Computed values

PBE run on orthorhombic LiB4Ge in Pmmm, No. 47, neutral B vacancy (site 2 of 2), 24 atoms per supercell, pure elements as reference finished: defect formation energy = 0.79 eV
PBEsol run on trigonal Ti4CN3 in P-3m1, No. 164, neutral N vacancy (site 2 of 2), 32 atoms per supercell, pure elements as reference finished: defect formation energy = 3.44 eV
SCAN run on cubic NbRu2Al in Fm-3m, No. 225, neutral Ru vacancy, 32 atoms per supercell, pure elements as reference (remark: doubtful: it includes the strain energy of another functional's geometry) finished: defect formation energy = 3.14 eV
r2SCAN+SOC run on Zr2Fe in I4/mcm, neutral Fe vacancy, 24-atom cell, Zr-rich (remark: doubtful: it includes the strain energy of another functional's geometry) finished: defect formation energy = 1.25 eV
PBEsol run on GeSiCSn in P3m1, neutral Ge-on-Sn antisite, 36-atom cell, from the pure elements finished: defect formation energy = 0.27 eV
SevenNet-0 (machine-learned potential) run on tetragonal Ba2BiTaO6 in I4/m, No. 87, neutral O vacancy (5-fold site), 30 atoms per supercell, pure elements as reference finished: defect formation energy = 4.98 eV
r²SCAN run on monoclinic W2MoCrN4 in Cm, No. 8, neutral N vacancy (next to 3 Cr and 3 W), 24 atoms per supercell, pure elements as reference (remark: doubtful: it includes the strain energy of another functional's geometry) finished: defect formation energy = 1.78 eV
PET-OMat-S+D3(BJ) (machine-learned potential) run on tetragonal ReSTe in I-4m2, No. 119, neutral Te vacancy, 24 atoms per supercell, pure elements as reference finished: defect formation energy = 3.31 eV
r2SCAN+D4 run on Ba3CaF4Cl4 in I4mm, neutral Ba vacancy (site 1 of 2), 24-atom cell, from the pure elements finished: defect formation energy = 10.34 eV
MACE-MPA-0 (machine-learned potential) run on cubic Co2Zn11 in I-43m, No. 217, neutral Zn vacancy (site 2 of 3), 26-atom supercell, Zn-rich conditions finished: defect formation energy = 0.45 eV
PBE run on orthorhombic Al3InPAs3 in Amm2, No. 38, neutral antisite As on the In sublattice, 32 atoms per supercell, pure elements as reference (remark: doubtful: it includes the strain energy of another functional's geometry) finished: defect formation energy = 1.65 eV
PET-MAD-S 1.6 (machine-learned potential) run on tetragonal Zr2CN in P4/mmm, No. 123, neutral N vacancy (site 2 of 2), 48 atoms per supercell, pure elements as reference finished: defect formation energy = 3.33 eV